r2SCAN+rVV10 predicts that Tl3La2PmS6 [C2/m] has a volume per atom of 28 Å^3/atom.
r2SCAN+rVV10 predicts that AgAuSb4 [P21/c] has a bare intraband plasma frequency ħω_p of 4.63 eV, a smallest eigenvalue of the unscreened plasma frequency tensor of 4.53 eV, a lowest plasmon excitation energy of 15.14 eV, a −Re(ε)/Im(ε) at a wavelength of 633 nm of 0.31, a solar absorptance of an opaque sample of 34 % and a light transmittance τv of a 10 nm layer of 15 %.
r2SCAN+U+rVV10 gives NaTlFeBr₅ [C2/c] a Tl 6s electron count per atom (filled states) of 2.0, a band center ε_6s − E_VBM of occupied Tl states of -3.22 eV, a Tl 6p electron count per atom (filled states) of 0.8, a Fe 3d electron count per atom (filled states) of 5.9, a band center ε_3d − E_VBM of occupied Fe states of -5.81 eV and a Br 4p electron count per atom (filled states) of 5.5.
r2SCAN gives Rh₈SnGe₂ [Immm] an imaginary dielectric function ε2 (interband only) at 3 eV of 13 and an imaginary dielectric function ε2 (interband only) at 5 eV of 6.7.
r2SCAN+rVV10 gives KRuBr₆ [F4̄3m] an E_hull of 49 meV atom⁻¹, a cohesive energy of the solid of 2.75 eV atom⁻¹ and a volumetric mass density of 3.94 g cm⁻³.
r2SCAN gives Sc₄ZrZn₅ [P4/mmm] (remark: metallic, and in good metals electrons carry most of the heat) a B/G ratio of 1.76, a longitudinal sound velocity of 5.35 km s⁻¹, a vt of 3.04 km s⁻¹, a mean acoustic wave velocity of 3.38 km s⁻¹, a Debye temperature of 381 K and a minimum lattice contribution to the thermal conductivity of 0.91 W m-1 K-1.
r2SCAN gives NaBa₃Gd₃Si₆O₂₀ [Ama2] a formation energy per atom of -3.3 eV atom⁻¹.
r2SCAN+U predicts that FeGe(BO₃)₂ [P1̄] has an incompressibility of 178 GPa.
r2SCAN gives Hf₄Ir₇Si₆ [Im3̄m] a formation energy per atom of -1.0 eV atom⁻¹.
r2SCAN+rVV10 gives CsLi₂Ca₂Br₇ [I4/mmm] an avg. Bader charge (Cs) of 0.88 e, an avg. Bader charge (Li) of 0.92 e, an avg. Bader charge (Ca) of 1.55 e and an avg. Bader charge (Br) of -0.83 e.
r2SCAN+U predicts that Cr₂V₄O₁₃ [P2₁/c] has an average volume of chromium atoms by Bader partitioning of 7.6 Å3, an average volume of vanadium atoms by Bader partitioning of 7.7 Å3 and an average volume of oxygen atoms by Bader partitioning of 16.2 Å3.
r2SCAN gives Au₆GaSi [P1̄] an avg. Bader charge (Au) of -0.31 e, an avg. Bader charge (Ga) of 0.76 e and an avg. Bader charge (Si) of 1.09 e.
r2SCAN+rVV10 predicts that C₉H₆FeO₈ [P1̄] has an electron DOS mass mde of 14 m_0, an effective density of states in the conduction band at room temperature of 1.3e+21 per cm³, a splitting between the lowest and second-lowest conduction bands of 0.02 eV, a mh of 15 m_0, a m*_DOS,h of 12 m_0 and an effective density of states for holes at room temperature of 1.1e+21 per cm³.
r2SCAN shifted to the HSE06 gap gives BaSr(SO4)2 [P-3m1] an ordinary refractive index at 589 nm of 1.56 and a n (E ∥ c, λ = 589 nm) of 1.58.
r2SCAN+U+rVV10 shifted to the HSE06 gap predicts that Tl₂V₃Br₈ [C2/m] has an absorption threshold for vertical transitions at α = 1 μm⁻¹ of 3.66 eV, a theoretical optical absorption onset relative to Eg of 0.27 eV, an absorption threshold for vertical transitions at α = 10 μm⁻¹ of 5.05 eV, a direct absorption coefficient at 589 nm of 0.00 per μm and a theoretical maximum power conversion efficiency of a 0.5 μm thick solar cell from direct absorption of 0.8 %.
r2SCAN gives Cu6AuZn5 [Immm] a hyperbolic bandwidth of 0.00 eV and an interband ε2 averaged over 800–2500 nm of 27.